Computed values

Calculations on trigonal LaCoIrO₆ [P312, #149] (at 300 K) with r2SCAN+U yield a lattice thermal conductivity along the a axis within a single 100 nm grain of 4.3 W/(m·K), a b-axis lattice thermal conductivity of a single 100 nm grain of 4.3 W/(m·K) and a c-axis lattice thermal conductivity of a single 100 nm grain of 3.8 W/(m·K).

With HSE06 + spin-orbit coupling, we obtain for Nb3Cr3C [Fd-3m] an intrinsic carrier concentration ni at T = 300 K of 8.3e+19 per cm³, an intrinsic carrier concentration ni at T = 600 K of 2.4e+20 per cm³ and an intrinsic carrier concentration ni at T = 900 K of 5.2e+20 per cm³.

With r2SCAN+rVV10 and r2SCAN, we obtain for rhombohedral silver(I) cyanide [R3m, #160] a main Raman peak position of 2211 1/cm, a percentage contribution of the strongest mode to the total integrated Raman intensity of 75, a Raman efficiency of the strongest peak of 850 ×10⁻⁹ per cm per sr, a combined scattering efficiency of all Raman-active modes of 1100 ×10⁻⁹ per cm per sr and an average high-frequency dielectric constant ε∞ of 3.61.

With r²SCAN, we obtain for SrAlTaO5 [C2/c] an electronic contribution to the dielectric constant of 3.65, an ionic dielectric constant ε_ion of 16.0, an optical index n of 1.91, a birefringence Δn of 0.070, a below-gap reflectance of 0.098 and an optical polarizability of 11.9 Å³ per formula unit.